## monoclinic ZrO2 (P21/c), Ir on Zr's site, charge +3, spin 2, about C1 symmetry, nucleus: Zr with 7 O at 2.04 to 2.26 Å, 3.23 Å from the atom with the most spin
DD-PBE0 on HSE06 geometries results
remark: not checked against measurements
CQ(⁹¹Zr): 23.8 MHz

## BN (F-43m), S on N's site next to a vacancy of B, charge -1, spin 1/2, about C3v symmetry
PBEsol on HSE06 geometries results
N↑ − N↓ summed over all B atoms: 0.10 electrons
N↑ − N↓ summed over all N atoms: 0.61 electrons
N↑ − N↓ summed over all S atoms: 0.29 electrons

## adsorbed HI on Rh(111) with preadsorbed F at 11.9 atoms/nm², slab cell with a surface area of 1.01 nm²
optB88-vdW//rev-vdW-DF2 results
remark: the same calculation in rev-vdW-DF2 missed its lab check on clean surfaces; an adsorbed state may be short-lived
adsorption energy (negative values indicate binding): -0.59 eV
adsorption energy relative to that on the clean surface (positive = destabilized): 0.18 eV

## BaF2 bulk (Fm-3m), etch reaction BaF2(s) + 2 CO(g) → BaF2(CO)2(g)
r2SCAN+rVV10 results
overall reaction energy per removed atom: 3.53 eV

## α-quartz silica (P3221), (F_{O} + Sn_{Si}) complex, spin state with total moment 1 μB for defect charge 0 and 0 μB for defect charge -1, metastable form of the defect at charge 0
DD-r2SCAN results
remark: it has rearranged away from the named sites; such values missed their lab check
vertical emission energy for recombination of a conduction band electron with the defect in charge state 0: 2.87 eV
vertical optical transition energy for electron ionization at q = -1: 5.97 eV
vertical PL energy, valence band hole captured by the defect at q = -1: 4.61 eV
vertical optical ionization energy, hole to the valence band, initial charge state 0: 7.72 eV

## wurtzite GaN (P63mc), Re on Ga's site, charge +2, 2 unpaired electrons
r2SCAN results
Re displacement from the ideal lattice site: 0.06 angstrom

## vacancy on an O site with H incorporated, near the interface of Al2O3 on In0.5Ga0.5As(001) with As termination, 2.8 Å deep in a-Al2O3 from interface 1 (top As-terminated (001) surface of In0.5Ga0.5As)
r2SCAN results
remark: one site in one model; one charge is only metastable; the glass itself may hold the carrier; the same calculation in HSE06 missed its lab check
Fermi level position above the In0.5Ga0.5As VBM where the stable charge state changes between +1 and 0: 0.97 eV

## SiO2 on the polar faces of GaN, added F atom (bonded to 1 Si at 1.68 Å and 1 Ga at 2.12 Å with an angle of 118°; 1.0 Å into the amorphous SiO2 from the interface at the Ga face (0001) of GaN) at an O vacancy with added F (charge +1; 1.0 Å into the amorphous SiO2 from the interface at the Ga face (0001) of GaN) in a stack
PBEsol ΔSCF on HSE06 geometries results
remark: atoms' shifts narrowly missed their lab check; one small model of the interface
F 1s BE referenced to the GaN VBM (calibrated to a single experimental peak): 685.83 eV

## bare cubic TaN(100), distorted, C atom (bonded to N and 5 Ta of the surface) of reacted CF (split into C (on N and Ta) and F (on Ta)), coverage 0.65 per nm²
r2SCAN+rVV10 results
remark: the thin slab distorts; the surface is metastable, as it has a lower form; other products may be lower
r(C_ads–N_surf): 1.38 angstrom
shortest C–Ta bond length to the surface: 2.16 angstrom
length of the longest bond from carbon to surface tantalum: 2.75 angstrom
vertical distance above the highest heavy atom of the adsorbate-free surface: 0.2 angstrom

## Pca2₁ HfO2 with 6.25% K on cation sites, compensated by vacancies on 4.69% of O sites, cell and ions relaxed to zero stress, single Hf30K2O61 SQS cell
PBEsol results
remark: the polar phase is strongly distorted
mean static dielectric constant at fixed strain: 23.8
εa at fixed strain (static, long axis): 21.6
low-frequency dielectric constant along [010], clamped cell: 24.2
static dielectric tensor component ε33 at fixed strain, with 3 along the polar axis c: 25.7

## cubic rocksalt (B1) AlN with 4.17% iron substitution on the cation sublattice, cell and ions relaxed to zero stress, single Al46Fe2N48 SQS cell
HSE06 on r2SCAN+rVV10 geometries results
remark: the same calculation in r2SCAN+rVV10 missed its lab check
energy relative to the wurtzite phase: 295.7 meV per formula unit

## amorphous In-Ga-Zn-O (In:Ga:Zn = 1:2:1), O atom (bonded to 3 Ga; 2.89 Å from the defect) at an O vacancy (charge 0; the missing O was bonded to 1 In and 2 Ga; nearest metals Ga at 1.4 Å, Ga at 1.5 Å, In at 3.3 Å, In at 3.4 Å and Ga at 3.5 Å)
LAK on r2SCAN geometries results
remark: such values missed their lab check; a learned potential made the glass; includes a lasting rearrangement of the glass
¹⁷O quadrupolar coupling constant C_Q: 5.91 MHz

## unmodified tantalum (110), ordered monolayer of the phosphonic acid C11H25O3P (R-PO(OH)2 → RPO3H* + ½ H2, R = undecyl)
r2SCAN+rVV10 on rev-vdW-DF2 geometries results
remark: not checked against measurements; a small difference, which magnifies errors
reaction energy per additional molecule as coverage goes from 3.72 to 4.35 nm⁻² (negative if favourable): -3.3 eV
reaction energy per additional molecule as coverage goes from 4.35 to 5.21 nm⁻² (negative if favourable): -4.2 eV

## Si2CN4 (Aea2), Rh on C's site, with chemical potentials relative to the elements of 0 eV for Rh and 0 eV for C
r2SCAN with HSE06 band edges results
remark: the host itself is unstable; the chemical potentials are unsure; not converged with the cell's size; not checked against measurements
formation energy at the VBM for charge state +1: 3.66 eV
formation energy at the VBM for charge state 0: 5.52 eV
formation energy at the VBM for charge state -1: 8.33 eV
formation energy at the VBM for charge state -2: 12.23 eV
formation energy with the Fermi level at midgap: 5.44 eV

## aluminum nitride, (Si_{Al} + Va_{N}) complex, charge +1, spin 1/2, about Cs symmetry, nucleus: Al with 4 N at 1.88 to 1.90 Å, 6.3 Å from the atom with the most spin, mean of 2 alike
r2SCAN on HSE06 geometries results
²⁷Al quadrupolar coupling constant: 1.53 MHz
spin density integrated over the atom's Voronoi cell: 0.006 electrons

## hexagonal GeO2, Ce on Ge's site
DD-RSH-CAM results
remark: less sure for a partly filled d or f shell; the carriers may be the host's own; a charge may not be stable; the host's gap may be too wide; not checked against measurements
(2+/+) charge transition level above the VBM: 1.60 eV
(2+/+) charge transition level below the CBM: 6.78 eV

## (111)-oriented bixbyite In2O3 with a bare surface, C atom (bonded to O and 2 C) of intact adsorbed hexafluoroacetylacetone (enol), surface coverage 0.56 nm⁻²
r2SCAN on r2SCAN+rVV10 geometries results
ground-state partial charge on C from Bader analysis: 0.56 e
Bader charge on core-ionised C, counting the hole's positive charge: -0.48 e
adsorbate Bader electron gain in the core-hole state (overstates charge transfer): 0.24

## In-Zn-O in the amorphous phase (In:Zn at. ratio 1:3), O atom (bonded to 2 In and 2 Zn; 3.53 Å from the defect) at interstitial H (charge +1; as a hydroxyl; nearest metals Zn at 2.3 Å, Zn at 2.4 Å, Zn at 2.5 Å, Zn at 2.8 Å and In at 3.3 Å)
r2SCAN results
remark: not checked against measurements; a learned potential made the glass; includes a lasting rearrangement of the glass; without the cell's charged background, about 0.2 eV higher per unit of positive charge; with the core hole its sign may differ
O 1s BE shift (initial state only) vs. mean O BE of the defect-free film: 0.01 eV
initial-state O 1s core-level binding energy shift relative to the same atom in the defect-free structure: 0.10 eV

## gaseous Sb(SiMe3)Cl2, name: dichloro(trimethylsilyl)antimony
CCSD(T)//ωB97X-D3(BJ) results
remark: not checked against measurements
ionisation energy (vertical): 8.59 eV
adiabatic ionisation energy: 8.14 eV
EA_v: 0.29 eV
adiabatic electron affinity Eea: 1.75 eV
vertical detachment energy (VDE) of the anion: 3.43 eV

## WF6 adsorbate on β-phase Si3N4(0001) with 6.0 Si-H and 6.0 NH nm⁻², intact molecule, surface coverage 0.67 nm^-2
r2SCAN+rVV10 results
remark: the gap nearly closes, so it's sensitive to the cell and method
Q_Bader(adsorbate), net: -0.06 e
adsorption-induced vacuum level shift: 0.09 eV

## bare La2O3(0001) in its hexagonal polymorph, ordered monolayer of the carboxylic acid C5H10O2 (R-COOH → RCOO* + H*, R = butyl, H* on a surface anion), molecules packed at 3.74 per nm², 2 to a cell
optB88-vdW on rev-vdW-DF2 geometries results
remark: not checked against measurements; includes a rearrangement of the surface
average reaction energy per adsorbate (uncoated surface and gas as reference, negative = favourable): -2.41 eV

## the reactant complex of the gas-phase ligand exchange WH(O)2Cl + BH3 → WH2(O)2 + BH2Cl, singlet
ωB97X-D3(BJ) results
Mayer bond index of the additional H–B bond joining the two reactants: 0.60
Hirshfeld partial charge summed over the first reactant's atoms: 0.07 e

## rhombohedral lanthanum aluminate (R-3c), point defect Pd_{Al}
HSE06 results
maximum stable charge state, q_max: 1 e
lowest value of q among the stable charge states: -3 e

## Pt(111) (clean surface), F atom (in FN; bonded to N) of reacted NF3 (split into FN (on Pt) and 2 × F (on Pt)), surface coverage 0.94 nm⁻²
r2SCAN ΔSCF on r2SCAN+rVV10 geometries results
remark: its lab check passed, but had no case like this; other products may be lower
binding energy of the F 1s photoemission line (zero at the Fermi level, calibrated using one measured line): 684.77 eV